formula  case  method  remark  result
Si-doped rutile TiO2 (1 Si replacing Ti in 8 formula units)  biaxially strained (110) film, ε = 0%, space group C2/m  LDA  not checked against measurements; for one orientation of the dopants  strain energy relative to the stress-free cell 0.0 meV per formula unit; mean in-plane stress (positive if tensile) 0.0 GPa
perovskite polymorph of KNbO3  (001) film at +1% biaxial strain, space group Amm2  PBEsol  not checked against measurements  strain energy relative to the stress-free cell 2.8 meV per formula unit; mean in-plane stress (positive if tensile) 1.0 GPa
anatase-phase TiO2  biaxially strained (101) film, ε = +0.5%, space group C2/m  LDA  not checked against measurements  strain energy relative to the stress-free cell 1.7 meV per formula unit; mean in-plane stress (positive if tensile) 1.5 GPa
Ruddlesden-Popper Sr3Ti2O7  (001) film at -3% biaxial strain, space group Ccce  PBEsol  not checked against measurements  strain energy relative to the stress-free cell 254.9 meV per formula unit; mean in-plane stress (positive if tensile) -8.3 GPa
anatase-phase TiO2  (001) thin film, in-plane strain 50% of that for lattice matching to LaNiO3, film space group I41/amd  PBEsol  not checked against measurements  strain energy relative to the stress-free cell 0.7 meV per formula unit; mean in-plane stress (positive if tensile) 1.0 GPa; imposed biaxial strain (positive if tensile) 0.34 %
rutile TiO2 with 2 Ti replaced by La and 1 oxygen vacancy in a supercell of 8 formula units  (001) epilayer, -2% biaxial strain, most stable atomic arrangement identified, sp. gr. P1  PBEsol  not checked against measurements; the rutile cell is partly reconstructed  strain energy relative to the stress-free cell 13.1 meV per formula unit; mean in-plane stress (positive if tensile) -2.8 GPa
perovskite CaTiO3  (111) film at -2% biaxial strain, space group P21/c  r2SCAN+rVV10  not checked against measurements  strain energy relative to the stress-free cell 44.3 meV per formula unit; mean in-plane stress (positive if tensile) -7.3 GPa
perovskite SrTiO3  (001) film at -3% biaxial strain, space group I4cm  PBEsol  not checked against measurements  strain energy relative to the stress-free cell 80.9 meV per formula unit; mean in-plane stress (positive if tensile) -8.1 GPa
rutile TiO2 with 2 Ti replaced by Al and 1 oxygen vacancy in a supercell of 8 formula units  (101) epilayer, -1% biaxial strain, most stable atomic arrangement identified, sp. gr. P1  PBEsol  not checked against measurements  strain energy relative to the stress-free cell 6.0 meV per formula unit; mean in-plane stress (positive if tensile) -3.3 GPa
Ruddlesden-Popper-type Ba3Zr2O7  (001) film at +2% biaxial strain, space group Cmcm  PBEsol  not checked against measurements  strain energy relative to the stress-free cell 120.4 meV per formula unit; mean in-plane stress (positive if tensile) 4.9 GPa
Ge-doped rutile TiO2 (1 Ge replacing Ti in 8 formula units)  P-1 structure, constrained to the IrO2 lattice in the (101) film plane  LDA  not checked against measurements  strain energy relative to the stress-free cell 5.2 meV per formula unit; mean in-plane stress (positive if tensile) -1.5 GPa; strain imposed on the film's plane through the basal lattice constant (positive if tensile) -2.05 %; strain imposed on the film's plane through lattice constant c (positive if tensile) 7.67 %
TiO2 (rutile)  (111) thin film, in-plane strain 50% of that for lattice matching to RuO2, film space group C2/m  LDA  not checked against measurements; its symmetry isn't settled  strain energy relative to the stress-free cell 7.8 meV per formula unit; mean in-plane stress (positive if tensile) -2.3 GPa; strain imposed on the film's plane through the basal lattice constant (positive if tensile) -1.33 %; strain imposed on the film's plane through lattice constant c (positive if tensile) 2.71 %